Simulation summary

| compound | space group | theory | remark | formation energy [eV per atom] |
|---|---|---|---|---|
| BaIn | No. 2 | PET-OMat-S (machine-learned potential) | - | -0.4 |
| Co2NiAl4 | No. 166 | MACE-MPA-0 (machine-learned potential) | - | -0.5 |
| AgSc3As2Te2 | P-4m2 | optPBE-vdW | - | -0.8 |
| ZrFe2Sn | No. 225 | r2SCAN | - | 0.0 |
| Zn7Sn | No. 225 | MACE-MPA-0 (machine-learned potential) | - | 0.1 |
| Rb2ZnGeSe4 | No. 132 | HSE06 | - | -0.8 |
| HfNbPtS6 | P3m1 | r2SCAN | doubtful: it includes the strain energy of another functional's geometry | -1.1 |
| Hg2GeTe4 | I-4 | HSE06 | - | -0.2 |